formula & symmetry & functional & enthalpy of formation [eV/atom] \\
\hline
N3O3Sc5 & No. 63 & DFT (r2SCAN) & -2.86 \\
AgCuO4SnZn & No. 82 & r2SCAN+rVV10 & -1.03 \\